Compound, Space group, Functional, Remark, Mixing enthalpy with respect to P-62m Ti3Ir2Ga3 and P-62m Ti3Fe2Ga3 [meV atom⁻¹]
Ti3FeIrGa3, P-6, vdW-DF2, doubtful: it includes the strain energy of another functional's geometry, -11.42